First-principles data

formula & space group & method & calculated bandgap [eV] \\
\hline
SrBi$_2$HfSO$_5$ & P1, No. 1 & BEEF-vdW & 2.5 \\